Computed values

| Formula | Symmetry | Case | Method | Volume [Å³ per atom] |
|---|---|---|---|---|
| Lu5SbBi4 | I4/m | - | PBEsol | 28.5 |
| In2Ga2Co3 | R-3m | (10-10) in-plane biaxial strain of +1.5% | PET-OMat-S (machine-learned potential) | 15.6 |